First-principles data

Task: estimate the r2SCAN meta-GGA result for TiNb5C4 (C2/m).
Answer: formation enthalpy -0.66 eV/atom

Q: What does r²SCAN+rVV10 give for Nb2S3 (P21/m)?
A: The formation enthalpy is -1.28 eV/atom.

Q: What does r²SCAN+rVV10 give for CaLaGe (P6₃/mmc, hexagonal)?
A: The formation enthalpy is -0.64 eV/atom.

Task: estimate the r2SCAN meta-GGA result for Ti₂NiSi₂ (C2/m, monoclinic).
Answer: formation enthalpy -0.81 eV/atom